Simulation summary

## lead sesquioxide(11$\bar{2}$0) slab in R$\bar{3}$, 5.8 Å film
DFT-LDA results
ionization energy: 6.0 eV

## ordered Zr$_{0.75}$Ti$_{0.25}$S$_{2}$, neutral zirconium vacancy in a sheet, 36-atom cell
DFT-LDA results
ionization energy: 6.6 eV